DFT results

HISS + one-dimensional multiphonon theory with HSE06 coupling gives N_C–V_Si in 4H-SiC (P6_3mc) (C_h–Si_k site pair, total magnetization 1 μ_B (q = -2) and 0 μ_B (q = -3)) (remark: such values missed their lab check badly, and real capture can be far faster) a direct nonradiative multiphonon electron capture cross section at T = 300 K, initial charge state -2 of 6.7e-20 cm².